compound, symmetry, theory, result
alpha-VO(SO4), P4/n, r²SCAN+U+rVV10, "electrons per atom (filled shells, V 3d) 3.0; band centre from the valence band top (filled shells, V 3d) -3.28 eV; electrons per atom (filled shells, S 3p) 1.2; band centre from the valence band top (filled shells, S 3p) -7.72 eV; electrons per atom (filled shells, O 2p) 4.8; band centre from the valence band top (filled shells, O 2p) -4.21 eV"
ScIr3Si7, "R-3c, no. 167", DFT (r2SCAN), reflectance (450 nm) 47 %; reflectance (550 nm) 47 %; reflectance (633 nm) 45 %; reflectance (650 nm) 46 %
Rb2KSbBr6, "P21/c, no. 14", r²SCAN+rVV10, "electrons per atom (filled shells, Sb 5p) 2.1; electrons per atom (filled shells, Br 4p) 5.6; band centre from the valence band top (filled shells, Br 4p) -1.62 eV"
BaCaPt2As2, "P-3m1, no. 164", DFT (r2SCAN), nearest neighbours (Pt–As) 2.46 Å; nearest neighbours (Ca–Pt) 3.19 Å; nearest neighbours (Ba–As) 3.44 Å
Rh4Sn3P, "Pm, no. 6", DFT (r2SCAN), bulk modulus 137 GPa
KTlF4, "P31, no. 144", DFT (r2SCAN), nearest neighbours (Tl–F) 2.10 Å; nearest neighbours (K–F) 2.55 Å
LaMnAl11, C2/m, DFT (r2SCAN), elastic constant (C44) 50.9 GPa; elastic constant (C55) 47.7 GPa; elastic constant (C66) 55.3 GPa; elastic constant (C15) 0.3 GPa; elastic constant (C25) -6.0 GPa; elastic constant (C35) 3.0 GPa
Ra2PtPuO6, Fm-3m, r²SCAN+U, volume 15 Å³/atom
MgTiNi2, "P4/mmm, no. 123", DFT (r2SCAN), permittivity at 633 nm (ε1) 4.8; permittivity at 633 nm (ε2) 13
C10H10N2O2, "P21/c, no. 14", hybrid DFT (HSE06), calculated least direct gap 2.90 eV; calculated band gap with spin-orbit coupling 2.90 eV
CsHgI, P-3m1, r²SCAN+rVV10, "electrons per atom (filled shells, Cs 5p) 6.0; band centre from the valence band top (filled shells, Cs 5p) -7.78 eV; electrons per atom (filled shells, Hg 5d) 10; band centre from the valence band top (filled shells, Hg 5d) -5.20 eV; electrons per atom (filled shells, I 5p) 5.8; band centre from the valence band top (filled shells, I 5p) -1.17 eV"
MgPd6Pt, "P4/mmm, no. 123", DFT (r2SCAN), resistivity times mean free path along worst axis 8.94 ×10⁻¹⁶ Ω m²; spin polarisation of current 8 %